DFT results

We ran ωB97M-V/SMD//B3LYP-D4 on the aqueous cleavage of the Si-F bond of Si(SiH3)3-F (a cluster model of silicon after a halogen's etch) by water (helped by NH4⁺) (microsolvated by 3 additional H2O, c(etchant) = 1 mol/L, direct path without an adduct) (remark: this method missed its lab check) and found that its gas-phase electronic energy component of the Gibbs free energy of activation at 25 °C is 35.2 kJ/mol, its implicit solvation contribution to the free energy barrier at 25 °C is -17.0 kJ/mol, its ΔZPE term of the free-energy barrier ΔG‡ at 25 °C is 4.5 kJ/mol, its thermal enthalpy term ΔH‡_therm of the Gibbs energy of activation at 25 °C is -3.5 kJ/mol and its -TΔS term in the Gibbs free energy barrier at 25 °C is 60.9 kJ/mol.
When the wet chemical oxidation of the Si-Si bond in silicon (cluster model SiHF2-SiH3) by aqueous HO2⁻ (with 3 extra water molecules treated explicitly, 1 mol L⁻¹ etchant, oxidation via a multistep mechanism) is calculated with ωB97M-V/SMD//B3LYP-D4 (remark: this method missed its lab check; another path, with a much lower barrier, may be taken instead), the gas-phase electronic energy component of the Gibbs free energy of activation at 25 °C is 30.4 kJ/mol, the implicit solvation contribution to the free energy barrier at 25 °C is 9.8 kJ/mol, the ΔZPE term of the free-energy barrier ΔG‡ at 25 °C is -5.7 kJ/mol, the thermal enthalpy term ΔH‡_therm of the Gibbs energy of activation at 25 °C is -0.1 kJ/mol and the -TΔS term in the Gibbs free energy barrier at 25 °C is 1.9 kJ/mol.
We ran ωB97M-V/SMD//B3LYP-D4 on Ge-Ge scission by HF2⁻(aq) (Ge model cluster: GeH2(OH)-GeH3) (microsolvated by 3 additional H2O, c(etchant) = 1 mol/L, direct path without an adduct) (remark: this method missed its lab check; the vibrations don't confirm a saddle; ωB97M-V's barriers for Ge and SiGe are far above those from measured etch rates) and found that its gas-phase electronic energy component of the Gibbs free energy of activation at 25 °C is 4.1 kJ/mol, its implicit solvation contribution to the free energy barrier at 25 °C is 60.3 kJ/mol, its ΔZPE term of the free-energy barrier ΔG‡ at 25 °C is 6.6 kJ/mol, its thermal enthalpy term ΔH‡_therm of the Gibbs energy of activation at 25 °C is 0.2 kJ/mol and its -TΔS term in the Gibbs free energy barrier at 25 °C is 51.2 kJ/mol.
When Si–N bond cleavage by H3PO4 at Si(NH2)2-NH in the Si(NH2)2NH(SiH2NH) ring (silicon nitride cluster model) in aqueous solution (3 added explicit waters, c(etchant) = 1 mol/L, along the associative path) is calculated with ωB97M-V/SMD//B3LYP-D4 (remark: this method missed its lab check; ωB97M-V's Si-N barriers are far below those from measured etch rates), the gas-phase electronic energy component of the Gibbs free energy of activation at 25 °C is 14.4 kJ/mol, the implicit solvation contribution to the free energy barrier at 25 °C is -7.8 kJ/mol, the ΔZPE term of the free-energy barrier ΔG‡ at 25 °C is 3.2 kJ/mol, the thermal enthalpy term ΔH‡_therm of the Gibbs energy of activation at 25 °C is -1.4 kJ/mol and the -TΔS term in the Gibbs free energy barrier at 25 °C is 3.0 kJ/mol.
When OH⁻-induced Si–Si bond breaking in water at a SiF2-Si edge position of the H-passivated Si10 cage mimicking Si(100) (3 added explicit waters, c(etchant) = 1 mol/L, along the associative path) is calculated with ωB97M-V/SMD//B3LYP-D4 (remark: this method missed its lab check; rough, as its top isn't a saddle), the gas-phase electronic energy component of the Gibbs free energy of activation at 25 °C is -64.7 kJ/mol, the implicit solvation contribution to the free energy barrier at 25 °C is 38.4 kJ/mol, the ΔZPE term of the free-energy barrier ΔG‡ at 25 °C is 7.5 kJ/mol, the thermal enthalpy term ΔH‡_therm of the Gibbs energy of activation at 25 °C is -0.5 kJ/mol and the -TΔS term in the Gibbs free energy barrier at 25 °C is 57.9 kJ/mol.
We ran ωB97M-V/SMD//B3LYP-D4 on the aqueous cleavage of the Al-O bond of Al(OH)2(H2O)-OSi(OH)3 (a cluster model of a silicate of Al) by HF (3 further explicit waters, etchant at 1 mol/L, a path on which the metal first binds the new group) (remark: this method missed its lab check; the metal has fewer neighbors than in many solids, so may react far more easily than its film; the metal may hold too few waters; ωB97M-V's barriers on metals are below measured ones; forms with a further bridge, which can be much lower, were left out) and found that its gas-phase electronic energy component of the Gibbs free energy of activation at 25 °C is 64.0 kJ/mol, its implicit solvation contribution to the free energy barrier at 25 °C is -23.2 kJ/mol, its ΔZPE term of the free-energy barrier ΔG‡ at 25 °C is -2.1 kJ/mol, its thermal enthalpy term ΔH‡_therm of the Gibbs energy of activation at 25 °C is -2.7 kJ/mol and its -TΔS term in the Gibbs free energy barrier at 25 °C is 5.6 kJ/mol.
When Si–H bond scission by OH⁻(aq) in the SiGe model cluster Si(GeH3)(SiH3)2–H (3 added explicit waters, c(etchant) = 1 mol/L, along the associative path) is calculated with ωB97M-V/SMD//B3LYP-D4 (remark: this method missed its lab check), the gas-phase electronic energy component of the Gibbs free energy of activation at 25 °C is -50.0 kJ/mol, the implicit solvation contribution to the free energy barrier at 25 °C is 67.0 kJ/mol, the ΔZPE term of the free-energy barrier ΔG‡ at 25 °C is 4.2 kJ/mol, the thermal enthalpy term ΔH‡_therm of the Gibbs energy of activation at 25 °C is -2.1 kJ/mol and the -TΔS term in the Gibbs free energy barrier at 25 °C is 58.5 kJ/mol.
When the aqueous cleavage of the Si-O bond of Si(C2H5)(OH)2-OSiH3 (a cluster model of a low-k film or a silane's monolayer) by H3PO4 (3 added explicit waters, c(etchant) = 1 mol/L, along the associative path) is calculated with ωB97M-V/SMD//B3LYP-D4 (remark: this method missed its lab check), the gas-phase electronic energy component of the Gibbs free energy of activation at 25 °C is -15.7 kJ/mol, the implicit solvation contribution to the free energy barrier at 25 °C is 35.3 kJ/mol, the ΔZPE term of the free-energy barrier ΔG‡ at 25 °C is 4.6 kJ/mol, the thermal enthalpy term ΔH‡_therm of the Gibbs energy of activation at 25 °C is -2.1 kJ/mol and the -TΔS term in the Gibbs free energy barrier at 25 °C is 60.9 kJ/mol.
When the aqueous cleavage of the Si-Sn bond of Si(OH)3-SnH3 (a cluster model of SiGeSn) by OH⁻ (3 further explicit waters, etchant at 1 mol/L, associative path) is calculated with ωB97M-V/SMD//B3LYP-D4 (remark: this method missed its lab check), the gas-phase electronic energy component of the Gibbs free energy of activation at 25 °C is 38.8 kJ/mol, the implicit solvation contribution to the free energy barrier at 25 °C is 12.8 kJ/mol, the ΔZPE term of the free-energy barrier ΔG‡ at 25 °C is -4.5 kJ/mol, the thermal enthalpy term ΔH‡_therm of the Gibbs energy of activation at 25 °C is -2.5 kJ/mol and the -TΔS term in the Gibbs free energy barrier at 25 °C is 5.3 kJ/mol.
When the aqueous cleavage of the Sn-O bond of Sn(CH3)(OH)2-OSn(OH)2CH3 (a cluster model of a tin-oxo resist) by HF2⁻ with NH4⁺ (3 further explicit waters, etchant at 1 mol/L, its parts already together, a path on which the metal first binds the new group) is calculated with ωB97M-V/SMD//B3LYP-D4 (remark: this method missed its lab check; the metal has fewer neighbors than in many solids, so may react far more easily than its film; the metal may hold too few waters; ωB97M-V's barriers on metals are below measured ones; forms with a further bridge, which can be much lower, were left out), the gas-phase electronic energy component of the Gibbs free energy of activation at 25 °C is 76.8 kJ/mol, the implicit solvation contribution to the free energy barrier at 25 °C is -31.0 kJ/mol, the ΔZPE term of the free-energy barrier ΔG‡ at 25 °C is -3.2 kJ/mol, the thermal enthalpy term ΔH‡_therm of the Gibbs energy of activation at 25 °C is 0.1 kJ/mol and the -TΔS term in the Gibbs free energy barrier at 25 °C is -2.2 kJ/mol.
We ran ωB97M-V/SMD//B3LYP-D4 on aqueous Ta-O scission with H2PO4⁻ as the etching species (TaO(OH)2-OTaO(OH)2 cluster for Ta2O5) (3 additional explicit H₂O, etchant at 1 mol L⁻¹, path starting with binding of the new group at the metal center) (remark: this method missed its lab check; rough, as its top isn't a saddle; the metal has fewer neighbors than in many solids, so may react far more easily than its film; the metal may hold too few waters; ωB97M-V's barriers on metals are below measured ones; forms with a further bridge, which can be much lower, were left out) and found that its gas-phase electronic energy component of the Gibbs free energy of activation at 25 °C is 39.4 kJ/mol, its implicit solvation contribution to the free energy barrier at 25 °C is 7.6 kJ/mol, its ΔZPE term of the free-energy barrier ΔG‡ at 25 °C is 6.8 kJ/mol, its thermal enthalpy term ΔH‡_therm of the Gibbs energy of activation at 25 °C is -3.2 kJ/mol and its -TΔS term in the Gibbs free energy barrier at 25 °C is 6.1 kJ/mol.
We ran ωB97M-V/SMD//B3LYP-D4 on aqueous Hf–N bond cleavage by H2O in Hf(OH)3-NHHf(OH)3 (oxidized Hf nitride surface cluster) (hydrolyzed in pure water, 3 more waters included explicitly) (remark: this method missed its lab check; the metal has fewer neighbors than in many solids, so may react far more easily than its film; the metal may hold too few waters; ωB97M-V's barriers on metals are below measured ones; forms with a further bridge, which can be much lower, were left out) and found that its gas-phase electronic energy component of the Gibbs free energy of activation at 25 °C is 40.9 kJ/mol, its implicit solvation contribution to the free energy barrier at 25 °C is 22.3 kJ/mol, its ΔZPE term of the free-energy barrier ΔG‡ at 25 °C is -9.8 kJ/mol, its thermal enthalpy term ΔH‡_therm of the Gibbs energy of activation at 25 °C is 1.9 kJ/mol and its -TΔS term in the Gibbs free energy barrier at 25 °C is -5.1 kJ/mol.
We ran ωB97M-V/SMD//B3LYP-D4 on F⁻ attack on a SiF3-OSi(OH)2F cluster representing SiO2 with Si–O bond rupture in aqueous medium (3 added explicit waters, c(etchant) = 1 mol/L, along the associative path) (remark: this method missed its lab check) and found that its gas-phase electronic energy component of the Gibbs free energy of activation at 25 °C is 80.6 kJ/mol, its implicit solvation contribution to the free energy barrier at 25 °C is -38.1 kJ/mol, its ΔZPE term of the free-energy barrier ΔG‡ at 25 °C is -6.2 kJ/mol, its thermal enthalpy term ΔH‡_therm of the Gibbs energy of activation at 25 °C is -6.7 kJ/mol and its -TΔS term in the Gibbs free energy barrier at 25 °C is 16.2 kJ/mol.
When the aqueous cleavage of the Si-C bond of Si(OH)3-C≡CH (a cluster model of a low-k film, as made or after a plasma) by acid hydrolysis with H3O⁺ (3 added explicit waters, c(etchant) = 1 mol/L, along the associative path) is calculated with ωB97M-V/SMD//B3LYP-D4 (remark: this method missed its lab check; probably too high, as the hydronium must stay beside the bond), the gas-phase electronic energy component of the Gibbs free energy of activation at 25 °C is 42.3 kJ/mol, the implicit solvation contribution to the free energy barrier at 25 °C is 41.3 kJ/mol, the ΔZPE term of the free-energy barrier ΔG‡ at 25 °C is 5.5 kJ/mol, the thermal enthalpy term ΔH‡_therm of the Gibbs energy of activation at 25 °C is -6.5 kJ/mol and the -TΔS term in the Gibbs free energy barrier at 25 °C is 66.9 kJ/mol.
When F⁻ attack on a Si(OH)3-GeH3 cluster representing SiGe with Si–Ge bond rupture in aqueous medium (3 added explicit waters, c(etchant) = 1 mol/L, along the associative path) is calculated with ωB97M-V/SMD//B3LYP-D4 (remark: this method missed its lab check; ωB97M-V's barriers for Ge and SiGe are far above those from measured etch rates), the gas-phase electronic energy component of the Gibbs free energy of activation at 25 °C is -127.5 kJ/mol, the implicit solvation contribution to the free energy barrier at 25 °C is 83.0 kJ/mol, the ΔZPE term of the free-energy barrier ΔG‡ at 25 °C is 16.5 kJ/mol, the thermal enthalpy term ΔH‡_therm of the Gibbs energy of activation at 25 °C is -5.0 kJ/mol and the -TΔS term in the Gibbs free energy barrier at 25 °C is 65.9 kJ/mol.
We ran ωB97M-V/SMD//B3LYP-D4 on the aqueous oxidation of the Si-Si bond of SiH(OH)-SiH2 in the ring SiH(OH)(SiH2)4 (a cluster model of amorphous silicon) by H2O2 (with 3 extra water molecules treated explicitly, 1 mol L⁻¹ etchant, oxidation via a multistep mechanism) (remark: this method missed its lab check) and found that its gas-phase electronic energy component of the Gibbs free energy of activation at 25 °C is 4.0 kJ/mol, its implicit solvation contribution to the free energy barrier at 25 °C is 28.2 kJ/mol, its ΔZPE term of the free-energy barrier ΔG‡ at 25 °C is 1.1 kJ/mol, its thermal enthalpy term ΔH‡_therm of the Gibbs energy of activation at 25 °C is -0.5 kJ/mol and its -TΔS term in the Gibbs free energy barrier at 25 °C is 54.3 kJ/mol.
When Sn-O bond breaking by HF(aq) in SnO2 modeled as a Sn(OH)2F-OSn(OH)3 cluster (3 additional explicit H₂O, etchant at 1 mol L⁻¹, path starting with binding of the new group at the metal center) is calculated with ωB97M-V/SMD//B3LYP-D4 (remark: this method missed its lab check; rough, as its top isn't a saddle; the metal has fewer neighbors than in many solids, so may react far more easily than its film; the metal may hold too few waters; ωB97M-V's barriers on metals are below measured ones; forms with a further bridge, which can be much lower, were left out), the gas-phase electronic energy component of the Gibbs free energy of activation at 25 °C is 32.7 kJ/mol, the implicit solvation contribution to the free energy barrier at 25 °C is 23.3 kJ/mol, the ΔZPE term of the free-energy barrier ΔG‡ at 25 °C is -0.2 kJ/mol, the thermal enthalpy term ΔH‡_therm of the Gibbs energy of activation at 25 °C is -4.0 kJ/mol and the -TΔS term in the Gibbs free energy barrier at 25 °C is 7.8 kJ/mol.
When the aqueous cleavage of the B-O bond of [B(OH)2F-OSiH3]⁻ (a cluster model of borosilicate glass) by H3PO4 (reactants plus 3 explicit H2O, etchant conc. 1 M, dissociative mechanism) is calculated with ωB97M-V/SMD//B3LYP-D4 (remark: this method missed its lab check), the gas-phase electronic energy component of the Gibbs free energy of activation at 25 °C is 65.6 kJ/mol, the implicit solvation contribution to the free energy barrier at 25 °C is -30.4 kJ/mol, the ΔZPE term of the free-energy barrier ΔG‡ at 25 °C is -2.2 kJ/mol, the thermal enthalpy term ΔH‡_therm of the Gibbs energy of activation at 25 °C is 0.2 kJ/mol and the -TΔS term in the Gibbs free energy barrier at 25 °C is -0.7 kJ/mol.
When aqueous Ge-Si scission with H2F3⁻ as the etching species (Ge(SiH3)(OH)2-SiH3 cluster for SiGe) (microsolvated by 3 additional H2O, c(etchant) = 1 mol/L, direct path without an adduct) is calculated with ωB97M-V/SMD//B3LYP-D4 (remark: this method missed its lab check; ωB97M-V's barriers for Ge and SiGe are far above those from measured etch rates), the gas-phase electronic energy component of the Gibbs free energy of activation at 25 °C is 16.2 kJ/mol, the implicit solvation contribution to the free energy barrier at 25 °C is 55.3 kJ/mol, the ΔZPE term of the free-energy barrier ΔG‡ at 25 °C is 6.3 kJ/mol, the thermal enthalpy term ΔH‡_therm of the Gibbs energy of activation at 25 °C is -3.0 kJ/mol and the -TΔS term in the Gibbs free energy barrier at 25 °C is 62.0 kJ/mol.
When the aqueous cleavage of the Zn-O bond of Zn(OH)(H2O)2-OGa(OH)2(H2O) (a cluster model of an oxide of In, Ga, Zn or Sn, such as IGZO or ITO) by acid hydrolysis with H3O⁺ (3 further explicit waters, etchant at 1 mol/L, hydrolysis) is calculated with ωB97M-V/SMD//B3LYP-D4 (remark: this method missed its lab check; the metal has fewer neighbors than in many solids, so may react far more easily than its film; the metal may hold too few waters; ωB97M-V's barriers on metals are below measured ones; forms with a further bridge, which can be much lower, were left out), the gas-phase electronic energy component of the Gibbs free energy of activation at 25 °C is 43.8 kJ/mol, the implicit solvation contribution to the free energy barrier at 25 °C is -18.9 kJ/mol, the ΔZPE term of the free-energy barrier ΔG‡ at 25 °C is -4.5 kJ/mol, the thermal enthalpy term ΔH‡_therm of the Gibbs energy of activation at 25 °C is -1.9 kJ/mol and the -TΔS term in the Gibbs free energy barrier at 25 °C is 2.5 kJ/mol.
When the wet chemical oxidation of the Si-Si bond in silicon (cluster model SiH2(OH)-SiH2SiH3) by aqueous HO2⁻ (with 3 extra water molecules treated explicitly, 1 mol L⁻¹ etchant, oxidation via a multistep mechanism) is calculated with ωB97M-V/SMD//B3LYP-D4 (remark: this method missed its lab check), the gas-phase electronic energy component of the Gibbs free energy of activation at 25 °C is 27.2 kJ/mol, the implicit solvation contribution to the free energy barrier at 25 °C is -1.5 kJ/mol, the ΔZPE term of the free-energy barrier ΔG‡ at 25 °C is -2.1 kJ/mol, the thermal enthalpy term ΔH‡_therm of the Gibbs energy of activation at 25 °C is -1.0 kJ/mol and the -TΔS term in the Gibbs free energy barrier at 25 °C is 1.1 kJ/mol.
We ran ωB97M-V/SMD//B3LYP-D4 on the reaction SiH2(OH)-SiH2OH + F⁻ (Si-Si cleavage, aqueous, Si cluster model) (3 added explicit waters, c(etchant) = 1 mol/L, along the associative path) (remark: this method missed its lab check) and found that its gas-phase electronic energy component of the Gibbs free energy of activation at 25 °C is -95.4 kJ/mol, its implicit solvation contribution to the free energy barrier at 25 °C is 86.2 kJ/mol, its ΔZPE term of the free-energy barrier ΔG‡ at 25 °C is 12.4 kJ/mol, its thermal enthalpy term ΔH‡_therm of the Gibbs energy of activation at 25 °C is -5.0 kJ/mol and its -TΔS term in the Gibbs free energy barrier at 25 °C is 64.3 kJ/mol.
We ran ωB97M-V/SMD//B3LYP-D4 on aqueous Si-N scission with OH⁻ as the etching species (Si(CH2SiH3)(OH)2-NHSiH3 cluster for SiCN) (3 added explicit waters, c(etchant) = 1 mol/L, along the associative path) (remark: this method missed its lab check; ωB97M-V's Si-N barriers are far below those from measured etch rates) and found that its gas-phase electronic energy component of the Gibbs free energy of activation at 25 °C is 53.5 kJ/mol, its implicit solvation contribution to the free energy barrier at 25 °C is 9.3 kJ/mol, its ΔZPE term of the free-energy barrier ΔG‡ at 25 °C is -0.3 kJ/mol, its thermal enthalpy term ΔH‡_therm of the Gibbs energy of activation at 25 °C is -8.0 kJ/mol and its -TΔS term in the Gibbs free energy barrier at 25 °C is 18.8 kJ/mol.
We ran ωB97M-V/SMD//B3LYP-D4 on Si–O bond cleavage in Si(OH)F2-OSiH3 (a cluster model of SiO2) by H2O2 in aqueous solution with the reagent's O–O bond left intact (3 added explicit waters, c(etchant) = 1 mol/L, along the associative path) (remark: this method missed its lab check) and found that its gas-phase electronic energy component of the Gibbs free energy of activation at 25 °C is 19.9 kJ/mol, its implicit solvation contribution to the free energy barrier at 25 °C is -14.4 kJ/mol, its ΔZPE term of the free-energy barrier ΔG‡ at 25 °C is 6.4 kJ/mol, its thermal enthalpy term ΔH‡_therm of the Gibbs energy of activation at 25 °C is -2.3 kJ/mol and its -TΔS term in the Gibbs free energy barrier at 25 °C is 57.6 kJ/mol.